With PBEsol, we obtain for Ba₂SnTiO₆ (space group Amm2) an E_form of -2.8 eV atom⁻¹.

Calculations on Rb2Sr2Cl3I3 (space group Pmmm) with LAK (remark: doubtful: it includes the strain energy of another functional's geometry) yield an E_form of -2.2 eV atom⁻¹.

Calculations on Sc₆FeTe₂ (space group P-62m) with PBEsol yield an E_form of -0.7 eV atom⁻¹.

Calculations on Cs2K2NCl (space group Pm) with PBEsol (remark: doubtful: the cells may differ in a second way, such as a distortion that only some of them made, so their differences needn't come from the stated change) yield an E_form of -0.3 eV atom⁻¹.